Calculated properties

According to HSE06 + Boltzmann transport with a constant mean free path, B2 LuHg (r²SCAN geometry) (remark: not checked against measurements) has a three-axis average of the transverse orbital MR at a field-mean free path product of 100 T nm of 1.1 %, a three-axis average of the transverse orbital MR at a field-mean free path product of 1000 T nm of 24 %, an orbital magnetoresistance with field parallel to current (average of three axes, B times mean free path = 100 T nm) of 0.18 % and an orbital magnetoresistance with field parallel to current (average of three axes, B times mean free path = 1000 T nm) of 3.4 %.
At the HSE06 on r²SCAN+rVV10 geometries level, wurtzite AlN with Be on 6.25% of the cation sites and compensating vacancies on 2.08% of the N sites (stress-free, one quasi-random Al45Be3N47 cell) (remark: this method missed its lab check) shows a calculated E_g (counting any defect levels) of 3.02 eV.
According to RPBE//r²SCAN+rVV10, the etch step *WF3 + *F → WF4(g) (the W is an adatom, and takes F from the terrace) on W(110) with 0.9 F per nm² on its terrace (1.13 nm² cell) (remark: not checked against measurements) has an activation energy E_a of 1.02 eV and a reverse activation barrier relative to the adsorbed products of 0.74 eV.
At the HSE06-D3(BJ) on r²SCAN+rVV10 geometries level, one He atom on free-standing monolayer 1H-WS2 with one S vacancy in the upper face (at the transition state for passing through) shows a calculated Γ–Γ electronic gap with 80 membrane atoms per supercell of 1.18 eV.
At the ωB97M-V//ωB97X-D3(BJ) level, gaseous Co(NMe2)2 (name: bis(dimethylamido)cobalt) shows a ground-state spin multiplicity (2S + 1) of 4.
According to HSE06, monoclinic (P21/c) ZrO2 with In on 12.5% of the cation sites and Ta on 12.5% of the cation sites (stress-free, one quasi-random Zr24In4Ta4O64 cell) (remark: not checked against measurements) has a calculated E_g (counting any defect levels) of 4.95 eV.
According to HSE06 on r²SCAN geometries, an O atom (bonded to 3 Ga; 3.50 Å from the defect) at an O vacancy holding two H (charge 0; as two H on metals; the missing O was bonded to 4 Ga; nearest metals Ga at 1.8 Å, Ga at 2.1 Å, Ga at 2.2 Å, Ga at 2.3 Å and Ga at 3.2 Å) in a-Ga2O3 (remark: such values missed their lab check; a learned potential made the glass) has a ¹⁷O C_Q of 3.80 MHz.
According to LAK on r²SCAN geometries, an O atom (bonded to 1 Ga and 3 Zn; 3.02 Å from the defect) at an O vacancy (charge +2; the missing O was bonded to 1 In, 1 Ga and 2 Zn; nearest metals In at 2.4 Å, Zn at 2.5 Å, Zn at 2.8 Å, Ga at 3.0 Å and Ga at 3.3 Å) in amorphous indium gallium zinc oxide with an atomic ratio of In:Ga:Zn = 1:3:2 (remark: such values missed their lab check; a learned potential made the glass) has a ¹⁷O C_Q of 2.10 MHz.
At the r²SCAN+rVV10 level, the reaction C6H11O* + H* → C6H12O at a full inhibitor layer of 3-hexyne (bound by hexyne + H* → C6H11*; 2.5 per nm²) on a-HfO2 (6.7 OH/nm²) (1.19 nm² of surface per supercell) (remark: one patch of a glass that a learned potential made) shows a Bader charge on the reacting Hf atom in the transition state of 2.71 e and a Bader charge on the reacting H atom in the transition state of 0.62 e.
At the RPBE level, diffusion of the Si self-interstitial along the (110) twin boundary in MnP-type NiSi (remark: not checked against measurements; the defect's lowest form includes an antisite, and might come apart) shows a defect segregation energy with respect to bulk NiSi (negative = bound) of -0.51 eV.
According to ωB97M-V//ωB97X-D3(BJ), the gas-phase dissociative ionization e⁻ + InMe(OEt) → InMe + OEt⁺ (rearranged) + 2 e⁻ (remark: not checked against measurements) has a minimum energy thermochemically required for the reaction at 0 K of 8.05 eV.
At the RPBE//PBE0-D3(BJ) level, the gas-phase reaction Al(CH3)2I → Al(CH3) + CH3I (remark: not checked against measurements) shows an enthalpy change for the reaction at 298 K of 286.0 kJ mol⁻¹.
According to r²SCAN+rVV10, a C atom (in C4H12NSi; bonded to 3 H and C; one of 2 alike) of the adsorbed product of the step O-H* + SiH2(NEt2)2 → O-SiH2(NEt2)* + HNEt2 on (101) face of alpha-cristobalite SiO2 carrying 4.9 hydroxyls per square nanometre as single silanols (at a coverage of 0.61/nm²) (remark: the product may have lower forms) has a bond length d(C-H) of 1.09 Å, an internuclear distance of the carbon-carbon bond of 1.52 Å and a z coordinate relative to the highest non-hydrogen atom of the slab without adsorbate of 1.7 Å.
At the RPBE//r²SCAN+rVV10 level, the removal of one surface atom as AlCl(g) on initially bare Al(110), after adsorbing 4.4 Cl per nm² (0.90 nm² cell) (remark: not checked against measurements; an upper bound) shows an E_rem, lowest value among the sites found, any ligands sourced from the surface of 1.62 eV.
At the r²SCAN+rVV10 level, the etch step (*N)2(*NH)SiCl + HF(g) → (*N)2SiClF···*NH2 (HF adding across the Si-N back bond (to *NH)) on β-Si3N4(0001) with surface group densities of 6.0 nm⁻² for NH2 and 6.0 nm⁻² for NH (simulation box with 1.50 nm² in-plane area) shows a final-state length of the newly formed Si–F bond of 1.69 Å and a final-state length of the newly formed N–H bond of 1.04 Å.
According to PBEsol (partly with r²SCAN force constants) + T-matrix and Boltzmann transport, the Ge_As defect in ZB InAs (q = -1, no scattering by free electrons or holes) (remark: the same calculation in r2SCAN missed its lab check on dopants that give free carriers; the defect's scattering is probably a little low; the change in the bonds probably reaches beyond the atoms calculated; the host's gap nearly or wholly closes in this functional) has a defect density threshold for 10% suppression of κ_ph at T = 300 K of 7.7e+19 cm⁻³.